HSE06 predicts that CuPO2 [I-42d, no. 122] (remark: doubtful: it relaxed to a cell whose proportions differ from the given one's by over 8%) has a heat of formation of -0.24 eV atom⁻¹. rSCAN gives BaSrGa intermetallic [F-43m, no. 216] a heat of formation of -0.23 eV atom⁻¹. r2SCAN+D3(BJ) gives CsRbK2S2 [P4mm] a heat of formation of -1.31 eV atom⁻¹. SevenNet-0 (machine-learned potential) predicts that fluorite-type AuIn2 has a heat of formation of -0.25 eV atom⁻¹. As measured, it has a formation enthalpy of -18 kcal/mol (298.15 K). r2SCAN+D3(BJ)-ATM gives Li2HfCl6 [R-3] a heat of formation of -2.17 eV atom⁻¹. HSE06 gives K4GaB3C4 [Imm2, no. 44] a heat of formation of 0.44 eV atom⁻¹. HSE06 gives Ir2Cu3Al3 intermetallic [P-62m, no. 189] (remark: doubtful: it includes the strain energy of another functional's geometry) a heat of formation of -0.54 eV atom⁻¹. PBEsol gives Co5Al2In [I4/mmm] a heat of formation of -0.13 eV atom⁻¹. r2SCAN+SOC gives Ga4SbPBi2 [I-4, no. 82] (remark: doubtful: it includes the strain energy of another functional's geometry) a heat of formation of -0.14 eV atom⁻¹. r2SCAN+rVV10 gives Ti6N (titanium nitride) [P-31m, no. 162] (remark: doubtful: it includes the strain energy of another functional's geometry) a heat of formation of -0.64 eV atom⁻¹. PET-OMat-S (machine-learned potential) gives CdTlSbTe [R3m, no. 160] a heat of formation of -0.14 eV atom⁻¹. PBEsol gives RuCo4Al5 intermetallic [P4/mmm, no. 123] a heat of formation of -0.62 eV atom⁻¹. SOGGA predicts that Rh3Al5 intermetallic [Cmm2, no. 35] has a heat of formation of -0.65 eV atom⁻¹. r2SCAN predicts that MoSi3C4 [Cm, no. 8] has a heat of formation of 0.07 eV atom⁻¹. r2SCAN+D3(BJ) gives Cd5S2Se2Te [R3m, no. 160] a heat of formation of -0.71 eV atom⁻¹. HSE06 gives Cu4Ni [C2/m] (remark: doubtful: it includes the strain energy of another functional's geometry) a heat of formation of 0.06 eV atom⁻¹.